HSE06 on r²SCAN geometries (VASP) gives Cd on Ga's site at the antiphase boundary on (110) in GaP (F-43m) (after sliding sideways from the ideal structure, charge -1) (remark: not checked against measurements; the reference site may not be converged) a segregation energy (on the site nearest the fault plane, negative if bound) of 0.264 eV and a segregation energy (on the lowest site near the fault, negative if bound) of -0.163 eV.